clean Ta(110) surface, N atom (in H3N2; bonded to 2 H and N, and to Ta of the surface) of the adsorbed product of the step N2H4 → NHNH2* + H* (N2H4 dissociates at a bond to H), 0.81 nm⁻² coverage by r2SCAN on r2SCAN+rVV10 geometries (remark: the product may have lower forms) => ground-state QTAIM charge of N -0.92 e, N Bader charge (core-hole state, incl. hole charge) -1.06 e, increase in the adsorbate's Bader electron population with the core hole (an overestimate of the charge transfer) 0.61
baddeleyite-type HfO2, Ca substituting for Hf complexed with N substituting for O, charge +3, on the O site with 3 Hf at 2.04 to 2.14 Å, atom: N with 3 O at 1.40 to 1.46 Å and 3 Hf at 2.61 to 2.69 Å, part of the defect by r2SCAN => N Bader charge q (ground state) 0.38 e
bare GaN(10-10), surface N atom (bonded to 3 Ga, and to C of the adsorbate; 0.1 Å above the adsorbate-free surface's top heavy atom) beside reacted Pt(MeCp)Me3 (split into C8H13Pt (on Ga and N) and CH3 (on Ga)), coverage 1.01 per nm² by r2SCAN on r2SCAN+rVV10 geometries (remark: other products may be lower) => ground-state QTAIM charge of N -1.39 e, N Bader charge (core-hole state, incl. hole charge) -1.25 e
monoclinic HfO2(010) between TiN(001) electrodes with 3.7 more O per nm², added N atom (bonded to 1 Ti at 1.84 Å and 3 Hf at 2.18 to 2.63 Å; 2.1 Å into the monoclinic HfO2(010) from the electrode's outer plane) at N on O's site (2.1 Å into the monoclinic HfO2(010) from the electrode's outer plane) in a stack by r2SCAN (remark: one small model of the interface) => ground-state QTAIM charge of N -1.63 e, increase in electron population on the core-hole atom from states within about 1 eV of the Fermi energy 0.00
hafnon (HfSiO4), N substituting for O complexed with Ti substituting for Hf, charge -1, atom: N with 1 Si at 1.68 Å, 1 Ti at 1.83 Å and 1 Hf at 2.25 Å, part of the defect by r2SCAN => N Bader charge q (ground state) -1.69 e
β-Si3N4(0001) with 6.0 NH2 and 6.0 NH per nm², surface N atom (bonded to 2 Si, and to Hf of the adsorbate; 1.5 Å below the adsorbate-free surface's top heavy atom) beside the adsorbed product of the step Hf-N-H* + Si2Cl6 → Hf-N-Si(SiCl3)Cl2* + HCl (earlier: HfCl4 binds at N-H and loses Cl as HCl, then NH3 replaces the grafted group's Cl with NH2, releasing HCl (three times); SiCl3 = trichlorosilyl), coverage 0.67 per nm² by r2SCAN on r2SCAN+rVV10 geometries (remark: the product may have lower forms) => ground-state QTAIM charge of N -2.16 e, N Bader charge (core-hole state, incl. hole charge) -1.63 e
clean AlN(10-10), surface N atom (bonded to 2 Al, and to C of the adsorbate; 0.1 Å above the adsorbate-free surface's top heavy atom; one of 2 alike) beside reacted hexafluorobutadiene (split into 3 × F (on Al) and C4F3 (on Al and N)), 1.08 nm⁻² coverage by r2SCAN on r2SCAN+rVV10 geometries (remark: other products may be lower) => ground-state QTAIM charge of N -1.77 e, N Bader charge (core-hole state, incl. hole charge) -1.45 e, initial-state N 1s CLS range over like atoms (max − min) 0.14 eV
OH-terminated bixbyite In2O3(111) with a bridging OH density of 3.4 nm⁻², N atom (in C6H18N3Ti; bonded to 2 C and Ti) of the adsorbed product of the step O-H* + Ti(NMe2)4 → O-Ti(NMe2)3* + HNMe2, 0.56 nm⁻² coverage by r2SCAN on r2SCAN+rVV10 geometries (remark: the product may have lower forms) => ground-state QTAIM charge of N -1.24 e, N Bader charge (core-hole state, incl. hole charge) -1.19 e, increase in the adsorbate's Bader electron population with the core hole (an overestimate of the charge transfer) 0.23
α-cristobalite SiO2(101) with 4.9 single silanols per nm², N atom (in a molecule with no bond to the surface; bonded to 2 C and Si; accepting an H bond from O) of intact adsorbed SiH3(NMe2), coverage 0.61 per nm² by r2SCAN on r2SCAN+rVV10 geometries => ground-state QTAIM charge of N -1.53 e, N Bader charge (core-hole state, incl. hole charge) -1.33 e, increase in the adsorbate's Bader electron population with the core hole (an overestimate of the charge transfer) 0.10
bare β-Ga2O3(010), N atom (bonded to 2 C and Hf, and to Ga of the surface; N-C 1.49 to 1.50 Å, N-Hf 2.20 Å, N-surface Ga 2.02 Å) of intact adsorbed HfCp(NMe2)3, coverage 0.73 per nm² by r2SCAN on r2SCAN+rVV10 geometries (remark: the surface is metastable, as it has a lower form; partly dissociated, with a bond stretched by over 18%; a bond of the surface opens) => ground-state QTAIM charge of N -1.26 e, N Bader charge (core-hole state, incl. hole charge) -1.19 e, increase in the adsorbate's Bader electron population with the core hole (an overestimate of the charge transfer) 0.28
bare Cu(111), N atom (bonded to 2 H and C, and to Cu of the surface) of intact adsorbed tBuNH2, coverage 1.14 per nm² by r2SCAN on r2SCAN+rVV10 geometries => ground-state QTAIM charge of N -1.17 e, N Bader charge (core-hole state, incl. hole charge) -1.26 e, increase in the adsorbate's Bader electron population with the core hole (an overestimate of the charge transfer) 0.44
TiN(111), with a full layer of O in the places of the next N, and H on one O in three, N atom (in C11H24HfN3, which has no bond to the surface; bonded to H, 2 C and Hf; donating 2 H bonds to O) of reacted HfCp(NMe2)3 (turned into C11H24HfN3 (with H from the slab, with no bond to the surface)), coverage 0.62 per nm² by r2SCAN on r2SCAN+rVV10 geometries (remark: an idealized termination; other products may be lower) => ground-state QTAIM charge of N -1.26 e
non-crystalline InGaZnO4 carrying 6.9 OH per nm² of surface, N atom (in C8H19N2OW; bonded to C and W) of the adsorbed product of the step O-W(NtBu)2(NMe2)* + H2O → O-W(NtBu)2(OH)* + HNMe2 (earlier: W(NtBu)2(NMe2)2 binds at O-H and loses NMe2 as HNMe2), 0.86 nm⁻² coverage by r2SCAN on r2SCAN+rVV10 geometries (remark: one small patch, and a learned potential made the glass; the surface is metastable, as it has a lower form; the product may have lower forms) => ground-state QTAIM charge of N -1.16 e, N Bader charge (core-hole state, incl. hole charge) -1.07 e, increase in the adsorbate's Bader electron population with the core hole (an overestimate of the charge transfer) 0.31
clean MgO(100), N atom (bonded to 2 C and Si, and to Mg of the surface; one of 2 alike) of intact adsorbed SiMe2(NMe2)2, 0.71 nm⁻² coverage by r2SCAN on r2SCAN+rVV10 geometries => ground-state QTAIM charge of N -1.51 e, N Bader charge (core-hole state, incl. hole charge) -1.32 e, increase in the adsorbate's Bader electron population with the core hole (an overestimate of the charge transfer) 0.10
clean W(110) surface, N atom (bonded to 2 C and Si, and to W of the surface; one of 3 alike) of intact adsorbed SiH(NMe2)3, 0.88 nm⁻² coverage by r2SCAN on r2SCAN+rVV10 geometries (remark: at best metastable, as a reacted form is lower) => ground-state QTAIM charge of N -1.47 e, N Bader charge (core-hole state, incl. hole charge) -1.32 e, increase in the adsorbate's Bader electron population with the core hole (an overestimate of the charge transfer) 0.64
bare (-111) surface of monoclinic ZrO2, N atom (bonded to H, C and Si, and to Zr of the surface; donating an H bond to O) of intact adsorbed SiH2(NHtBu)2, 0.75 nm⁻² coverage by r2SCAN on r2SCAN+rVV10 geometries => ground-state QTAIM charge of N -1.54 e, N Bader charge (core-hole state, incl. hole charge) -1.39 e, increase in the adsorbate's Bader electron population with the core hole (an overestimate of the charge transfer) 0.21